r2SCAN predicts that InAl(BO3)2 (R-3) has a G-modulus of 107 GPa and a tensile modulus of 272 GPa. r2SCAN predicts that Co₉Ga₈Sn₂ (No. 123) has a mass per unit volume of 9.05 g/cm3, a cohesive energy of 3.89 eV per atom and a D(E_F) of 0.297 per eV per atom. LDA gives a (11-20) slab of gamma-molybdenum monocarbide a surface energy γ of 3.96 J/m². BEEF-vdW gives Y₅Th₃O₁₃ (No. 148) (remark: the magnetic order is undecided) a max. atomic moment of 0.05 μ_B, a saturation magnetic polarisation J_s of 0.04 T and a magnitude of the spin polarisation of the Fermi-level density of states of 100 %. rVV10 predicts that the (0001) surface of ScTe2 (P-3m1) has a workfunction of 5.81 eV. the study of doping limits (r2SCAN, against HSE06's band edges) predicts that Ag2CdSiS4 (I-4) has a p-type doping limit relative to the valence band maximum of 0.38 eV, an E_C − E_F at the n-type doping limit of 0.85 eV and a lower of the n-type and p-type doping limits of 0.38 eV. an independent-particle absorption spectrum (r2SCAN, shifted to HSE06's gap) gives Li₃Ca₂PN₄ (No. 4) (gap: HSE06, wavelength: 589, thickness: 500) a calculated energy of the absorption threshold above the fundamental gap of 0.07 eV, a RI at 589 nm of 2.15 and a 589 nm birefringence of 0.084. r2SCAN gives PbCdGeS₄ (No. 82) a calculated VBM–CBM gap of 2.13 eV.